First-principles data

According to r²SCAN+U shifted to the HSE06 gap, orthorhombic Ag5CrCl8 (space group Cmmm) has a theoretical onset–gap separation (E_onset − E_gap) of 0.47 eV, an E_onset (direct absorption, α = 10/μm) of 4.48 eV, a coefficient of direct absorption for 589 nm light of 0.00 per μm and a theoretical maximum power conversion efficiency of a 0.5 μm thick solar cell from direct absorption of 5.6 %. At the r²SCAN+rVV10 shifted to the HSE06 gap level, rhombohedral Rb4Tb3NpS8 (space group R-3m) (remark: 4f levels left out) shows a theoretical onset–gap separation (E_onset − E_gap) of 0.05 eV, an E_onset (direct absorption, α = 10/μm) of 4.27 eV, a coefficient of direct absorption for 589 nm light of 3.4 per μm and a theoretical maximum power conversion efficiency of a 0.5 μm thick solar cell from direct absorption of 24.2 %. According to r²SCAN shifted to the HSE06 gap, Na3Ag3CuCl8 (space group C2/m) has a theoretical onset–gap separation (E_onset − E_gap) of 0.06 eV, an E_onset (direct absorption, α = 10/μm) of 4.85 eV, a coefficient of direct absorption for 589 nm light of 1.7 per μm and a theoretical maximum power conversion efficiency of a 0.5 μm thick solar cell from direct absorption of 18.2 %. At the r²SCAN+rVV10 shifted to the HSE06 gap level, tetragonal BaYTe2F (space group P4/mmm) shows a theoretical onset–gap separation (E_onset − E_gap) of 0.59 eV, an E_onset (direct absorption, α = 10/μm) of 2.66 eV, a coefficient of direct absorption for 589 nm light of 1.7 per μm and a theoretical maximum power conversion efficiency of a 0.5 μm thick solar cell from direct absorption of 14.1 %. At the r²SCAN+U shifted to the HSE06 gap level, triclinic RbMnCr2O8 (space group P-1) shows a theoretical onset–gap separation (E_onset − E_gap) of 0.08 eV, an E_onset (direct absorption, α = 10/μm) of 2.73 eV, a coefficient of direct absorption for 589 nm light of 0.00 per μm and a theoretical maximum power conversion efficiency of a 0.5 μm thick solar cell from direct absorption of 4.7 %. According to r²SCAN+U shifted to the HSE06 gap, monoclinic BaUMoO6 (space group C2/c) has a theoretical onset–gap separation (E_onset − E_gap) of 0.21 eV, an E_onset (direct absorption, α = 10/μm) of 2.65 eV, a coefficient of direct absorption for 589 nm light of 1.6 per μm and a theoretical maximum power conversion efficiency of a 0.5 μm thick solar cell from direct absorption of 18.4 %. According to r²SCAN shifted to the HSE06 gap with spin–orbit coupling, tetragonal CaCeO2Te (space group I4mm) has a theoretical onset–gap separation (E_onset − E_gap) of 0.08 eV, an E_onset (direct absorption, α = 10/μm) of 1.11 eV, a coefficient of direct absorption for 589 nm light of 26 per μm and a theoretical maximum power conversion efficiency of a 0.5 μm thick solar cell from direct absorption of 25.1 %. According to r²SCAN+rVV10 shifted to the HSE06 gap, trigonal Rb2Sn2BiAs (space group P3m1) has a theoretical onset–gap separation (E_onset − E_gap) of 0.17 eV, an E_onset (direct absorption, α = 10/μm) of 1.66 eV, a coefficient of direct absorption for 589 nm light of 25 per μm and a theoretical maximum power conversion efficiency of a 0.5 μm thick solar cell from direct absorption of 3.5 %. According to r²SCAN+rVV10 shifted to the HSE06 gap, monoclinic Ba6BiAs2P (space group P2_1/c) has a theoretical onset–gap separation (E_onset − E_gap) of 0.27 eV, an E_onset (direct absorption, α = 10/μm) of 1.92 eV, a coefficient of direct absorption for 589 nm light of 16 per μm and a theoretical maximum power conversion efficiency of a 0.5 μm thick solar cell from direct absorption of 25.2 %. At the r²SCAN shifted to the HSE06 gap level, orthorhombic BiGa2RuO8 (space group Cmmm) shows a theoretical onset–gap separation (E_onset − E_gap) of 0.00 eV, an E_onset (direct absorption, α = 10/μm) of 1.48 eV, a coefficient of direct absorption for 589 nm light of 2.5 per μm and a theoretical maximum power conversion efficiency of a 0.5 μm thick solar cell from direct absorption of 32.2 %. At the r²SCAN+rVV10 shifted to the HSE06 gap level, monoclinic TlPuI4 (space group C2/m) shows a theoretical onset–gap separation (E_onset − E_gap) of 0.25 eV, an E_onset (direct absorption, α = 10/μm) of 4.51 eV, a coefficient of direct absorption for 589 nm light of 0.00 per μm and a theoretical maximum power conversion efficiency of a 0.5 μm thick solar cell from direct absorption of 9.7 %. At the r²SCAN shifted to the HSE06 gap with spin–orbit coupling level, monoclinic Cs2Pb2Te2Se (space group C2/m) shows a theoretical onset–gap separation (E_onset − E_gap) of 0.35 eV, an E_onset (direct absorption, α = 10/μm) of 1.34 eV, a coefficient of direct absorption for 589 nm light of 15 per μm and a theoretical maximum power conversion efficiency of a 0.5 μm thick solar cell from direct absorption of 19.4 %.